DFT results

* Si0.5Ge0.5(100)-(2×1):H, one H per dimer atom, with an F areal density of 0.8 nm⁻² replacing H, recoil ejection of SiF from the surface, kick along the outward normal to the group SiF as a whole, which has 2 Si-Si and 1 Si-Ge bonds to the surface and whose Si lies 1.57 Å below the highest atom, 1.22 nm² cell at 0 K, one trajectory after a recoil of 8.598 eV: r2SCAN molecular dynamics largest displacement in the slab (as the SiF comes clear) 1.08 Å